{"compound": "intergranular diffusion of Fe along the Σ9 (221)[1-10] symmetric tilt boundary in fcc Cu", "method": "RPBE", "remark": "the same calculation in r2SCAN missed its lab check", "relative stability of substitutional Fe (energy above the lowest-energy Fe state there) [eV]": 0.00, "energy of the Fe_Cu–v_Cu pair above the most favourable Fe configuration there [eV]": 0.57, "energy of interstitial or interstitialcy Fe above the most favourable Fe configuration there [eV]": 0.90}